Simulation summary

According to r2SCAN+rVV10, trigonal Sr3Ni2Cu2Sb4 [P-3m1, trigonal] has a density of states at the Fermi energy including spin-orbit interaction of 0.49 per eV per atom.
According to DFT-r2SCAN, tetragonal La2Ir3ZnAs4 [P-4m2, tetragonal] has an ε2^inter(3 eV) of 14 and an ε2^inter(5 eV) of 9.5.
At the DFT-r2SCAN level, tetragonal Co4Al3Si [P4/mmm, tetragonal] shows a DOS at the Fermi level of 0.29 per eV per atom.
According to DFT-r2SCAN, monoclinic Sr2Cu2In3 [C2/m, monoclinic] has an ε2^inter(0.5 eV) of 60, an ε2^inter(0.75 eV) of 37, an ε2^inter(1 eV) of 30, an ε2^inter(1.25 eV) of 26, an ε2^inter(1.5 eV) of 28 and an ε2^inter(2 eV) of 16.
According to DFT-r2SCAN, tetragonal NbMn2Pt9 [P4/mmm, tetragonal] has a modulus of rigidity (G) of 96.8 GPa, a Young's modulus of 256 GPa, a lateral contraction ratio ν of 0.32, a ρ_calc of 17.8 g/cc, a bulk modulus −V(∂P/∂V) of 239 GPa and a universal anisotropy index A^U of 0.34.
According to DFT-r2SCAN, orthorhombic Ta3Nb2Ru [Imma, orthorhombic] has a real part of the dielectric function at 633 nm of -2.3 and an imaginary part of the relative permittivity at 633 nm of 25.
At the r2SCAN+rVV10 shifted to the HSE06 gap level, orthorhombic K2LiInP2 [Ibam, orthorhombic] shows a refractive index in the long-wavelength limit of 2.56, a clamped-ion dielectric permittivity ε(∞) of 6.54, a refractive index at 589 nm of 2.93, a birefringence in the long-wavelength limit of 0.147, a Δn(589 nm) of 0.231 and a lowest photon energy with direct absorption coefficient α_dir ≥ 1 μm⁻¹ of 2.24 eV.
At the DFT-r2SCAN level, monoclinic Sr2Ag3US6 [C2/m, monoclinic] shows a formation enthalpy of -1.33 eV atom⁻¹.
According to DFT-r2SCAN, monoclinic RbK2YF6 [P2_1/c, monoclinic] has a hole effective mass at 2° from the normal to the ab plane of 13 m_0, a b-axis hole mass mh,b of 25 m_0 and a mh* (2° from a) of 36 m_0.
At the r2SCAN+U level, cubic Sr4NiSb3O12 [Im-3m, cubic] shows an electric field gradient asymmetry η at the antimony nucleus of 0.00, a size of the Sb NMR quadrupolar coupling CQ of 232 MHz and a highest ν_NQR(Sb) of 69.7 MHz.
At the r2SCAN+rVV10 level, monoclinic KLuGeS3 [P2_1/m, monoclinic] shows an average Bader volume per K atom of 21.3 Å^3, an average Bader volume per Lu atom of 13.5 Å^3, an average Bader volume per Ge atom of 17.5 Å^3 and an average Bader volume per S atom of 31.8 Å^3.
At the r2SCAN+rVV10 level, triclinic Na2C6O4Br2·4H2O [P-1, triclinic] shows an elastic constant C44 of 12.5 GPa, an elastic constant C55 of 13.9 GPa, an elastic constant C66 of 5.5 GPa, an elastic constant C14 of 0.1 GPa, an elastic constant C15 of -3.0 GPa and an elastic constant C16 of -1.9 GPa.
According to r2SCAN+U shifted to the HSE06 gap, SrLa2Co3O9 [P-1] has a theoretical excess of the optical onset over the energy gap of 0.24 eV, a lowest photon energy with direct absorption coefficient α_dir ≥ 10 μm⁻¹ of 2.11 eV, an α at 589 nm (direct transitions only) of 9.5 per μm and a limiting efficiency of a 0.5-micrometre-thick solar cell based on the direct absorption spectrum of 24.6 %.
At the r2SCAN+U+rVV10 shifted to the HSE06 gap level, rhombohedral MnO2 [R-3m, rhombohedral] shows a lowest photon energy with direct absorption coefficient α_dir ≥ 1 μm⁻¹ of 3.47 eV, a theoretical excess of the optical onset over the energy gap of 0.17 eV, a lowest photon energy with direct absorption coefficient α_dir ≥ 10 μm⁻¹ of 3.80 eV, an α at 589 nm (direct transitions only) of 0.00 per μm and a limiting efficiency of a 0.5-micrometre-thick solar cell based on the direct absorption spectrum of 1.3 %.
According to DFT-r2SCAN, monoclinic Fe2AsS3 [Pm, monoclinic] has an electron occupation of the 3d subshell per iron atom of 6.9, a normalized first moment of the occupied Fe 3d projected density of states about EF of -1.92 eV, an electron occupation of the 4s subshell per arsenic atom of 1.7, a normalized first moment of the occupied As 4s projected density of states about EF of -11.26 eV, an electron occupation of the 4p subshell per arsenic atom of 3.3 and a normalized first moment of the occupied As 4p projected density of states about EF of -3.99 eV.
At the DFT-r2SCAN level, Sr3Sc2O5Cl2 [I4/mmm] shows a Vzz(Sc) of 5.90 ×10²¹ V/m², an electric field gradient asymmetry η at the scandium nucleus of 0.00, a size of the Sc NMR quadrupolar coupling CQ of 31.4 MHz, a highest ν_NQR(Sc) of 6.72 MHz, a Vzz(Cl) of 1.15 ×10²¹ V/m² and an electric field gradient asymmetry η at the chlorine nucleus of 0.00.